Calculated properties

We ran PBE0-D3(BJ) on r2SCAN+rVV10 geometries on the reaction Si-O + H2 → Si-H + H-O of one molecule with one Si-O bond in glassy SiO2 (mean over 3 typical bonds) (remark: barely checked against measurements; a learned potential made the glass; probably about 0.2 eV too low, to judge by coupled cluster on molecules) and found that its barrier height ΔE‡ relative to the infinitely separated molecule and glass is 2.61 eV and its activation barrier ΔE‡ referenced to the molecule's most stable precursor state at the bond is 2.73 eV.